First-principles data

Within PBEsol+DMFT, ScHfCo2 (P4/mmm, no. 123) is found to have a largest lasting moment of a d shell in the paramagnet of 0.383 μB and a largest instantaneous moment of a d shell of 1.460 μB.
S substituting for O in LaRu4Cu3O12 (Im-3) (1 in 24) was studied in DFT-r2SCAN, where its lattice constant a equals 7.512 Å, its mean distance from the doped site to its 3 nearest neighbours equals 2.145 Å and its change in volume per atom equals 2.448 %.